According to r2SCAN, an H atom (of a hydroxyl; nearest O at 1.001 and 1.71 Å; its O has Zn at 2.00 Å (which has 5 O), Zn at 2.05 Å (4 O), In at 2.21 Å (5 O)) at interstitial H (charge +1; as a hydroxyl; nearest metals Zn at 2.4 Å, Zn at 2.4 Å, In at 2.5 Å, Ga at 2.6 Å and Ga at 2.9 Å) in non-crystalline InGaZnO4 formed by cooling at 3 kelvin per picosecond (remark: such values missed their lab check, which had only other elements; a learned potential made the glass; includes a lasting rearrangement of the glass) has a C_Q (e²qQ/h) of ²H of 0.189 MHz and an electric field gradient asymmetry parameter of 0.08.